First-principles data

Compound & Symmetry & System & Functional & Remark & Result \\
\hline
PbTi3O7 & P21/m & Sb substituting for Pb, 1 in 4 & r2SCAN & - & substitution energy 1.3 eV \\
Au10Zn2Bi & P-1 & - & PBEsol & - & unit cell dimension a 5.456 Å; lattice constant b 6.920 Å; unit cell dimension c 7.223 Å \\
monoclinic NiTiSi$_{4}$ & C2/m & neutral silicon-on-nickel antisite (SiNi), 36-atom simulation cell & SG4 & - & density of states within about 0.4 eV of the Fermi energy 0.423 states/eV per atom \\
(001) orthorhombic Au$_{3}$LaSr surface & Cmcm & 9.1-Å-thick slab & HSE06 & - & density of states within about 0.2 eV of the Fermi energy 0.502 states/eV per atom \\
(11$\bar{2}$0) hexagonal WZnN$_{2}$ surface & P6$_{3}$/mmc & 5.8-Å-thick slab & r2SCAN & - & electron affinity 3.7 eV \\
Al2S2Se & C2/m & sheet, 4 layers & r2SCAN+D3(BJ) & doubtful & conduction-band effective mass 0.65 m_e \\
enargite-type Cu$_{3}$PS$_{4}$ & - & chromium replacing copper (CrCu) (site 1 of 2), 8.33% Cr doping & LDA & - & total magnetization of the cell 5 μB; maximum site-projected spin moment 4.388 μB \\
Fe3N2 & Pnma & - & PET-OMat-S (machine-learned potential) & - & mean atomic volume 9 Å³/atom \\